Simulation summary

compound & space group & method & result \\
\hline
Sr2Pt4InSb3 & P-4m2 & DFT-r2SCAN & ε″ (interband, 0.5 eV) 53; ε″ (interband, 0.75 eV) 34; ε″ (interband, 1 eV) 21; ε″ (interband, 1.25 eV) 15; ε″ (interband, 1.5 eV) 15; ε″ (interband, 2 eV) 14 \\
Sc6CP2Se3 & C2/m, #12 & DFT-r2SCAN & ε″ (interband, 3 eV) 8.9; ε″ (interband, 5 eV) 9.9 \\
ScCo4Zn8 & I4/mmm, #139 & DFT-r2SCAN & ε″ (interband, 3 eV) 15; ε″ (interband, 5 eV) 7.4 \\
Ag3SnSb & P21/m, #11 & DFT-r2SCAN & ε″ (interband, 3 eV) 8.9; ε″ (interband, 5 eV) 4.8 \\
LaZr2Zn & P4mm & DFT-r2SCAN & ε″ (interband, 3 eV) 12; ε″ (interband, 5 eV) 6.1 \\
FeRh4Ir4 & I4/mmm, #139 & DFT-r2SCAN & ε″ (interband, 0.5 eV) 253; ε″ (interband, 0.75 eV) 135; ε″ (interband, 1 eV) 100; ε″ (interband, 1.25 eV) 82; ε″ (interband, 1.5 eV) 58; ε″ (interband, 2 eV) 38 \\
SrPt3Ge & Cmcm, #63 & DFT-r2SCAN & ε″ (interband, 0.5 eV) 36; ε″ (interband, 0.75 eV) 37; ε″ (interband, 1 eV) 37; ε″ (interband, 1.25 eV) 43; ε″ (interband, 1.5 eV) 30; ε″ (interband, 2 eV) 18 \\
Sb2Se & P21/m, #11 & r2SCAN+rVV10 & ε″ (interband, 0.5 eV) 11; ε″ (interband, 0.75 eV) 17; ε″ (interband, 1 eV) 18; ε″ (interband, 1.25 eV) 19; ε″ (interband, 1.5 eV) 22; ε″ (interband, 2 eV) 23 \\
MgPdCuGa & F-43m, #216 & DFT-r2SCAN & ε″ (interband, 3 eV) 13; ε″ (interband, 5 eV) 5.7 \\
Y3Ni4Sn4 & Immm & DFT-r2SCAN & ε″ (interband, 0.5 eV) 73; ε″ (interband, 0.75 eV) 47; ε″ (interband, 1 eV) 24; ε″ (interband, 1.25 eV) 16; ε″ (interband, 1.5 eV) 14; ε″ (interband, 2 eV) 11 \\
Zr2Rh6C & Fm-3m, #225 & DFT-r2SCAN & ε″ (interband, 3 eV) 30; ε″ (interband, 5 eV) 11 \\
Ca4Y3S8 & C2/m, #12 & DFT-r2SCAN & ε″ (interband, 3 eV) 0.25; ε″ (interband, 5 eV) 4.6 \\
Y3Mg3PtZn2 & P-62m, #189 & DFT-r2SCAN & ε″ (interband, 0.5 eV) 59; ε″ (interband, 0.75 eV) 45; ε″ (interband, 1 eV) 31; ε″ (interband, 1.25 eV) 25; ε″ (interband, 1.5 eV) 22; ε″ (interband, 2 eV) 16 \\
Ti3MoC4 & R-3m, #166 & DFT-r2SCAN & ε″ (interband, 3 eV) 24; ε″ (interband, 5 eV) 13 \\
LaMg4Pt & Pmma & DFT-r2SCAN & ε″ (interband, 3 eV) 7.2; ε″ (interband, 5 eV) 4.6 \\
Nb2Ni3Ru3 & Pmmm, #47 & DFT-r2SCAN & ε″ (interband, 3 eV) 27; ε″ (interband, 5 eV) 9.4 \\